r2SCAN+rVV10 predicts that perovskite SrTiO3 with 1 La for Sr and 1 Sc for Ti in 8 formula units (one quasi-random cell, stress-free, space group R3, pseudocubic axes a ≤ b ≤ c) (remark: not checked against measurements) has a lattice constant a of 3.919 Å, a lattice constant b of 3.919 Å, a lattice constant c of 3.919 Å, a volume per formula unit of 60.17 Å³, a mean bond angle at the anions that join octahedra of 167.7 degrees and a largest deviation of a cell angle from 90° of 0.1 degrees.
DD-PBE0 predicts that a-In-Ga-Zn-O (In:Ga:Zn = 3:1:2) containing an H_i defect (sample-averaged value) (remark: a learned potential made the glass; not checked against measurements) has a transition level below conduction band (+1/-1, between each charge's most stable site, counting only the hydride at -1) of -0.70 eV.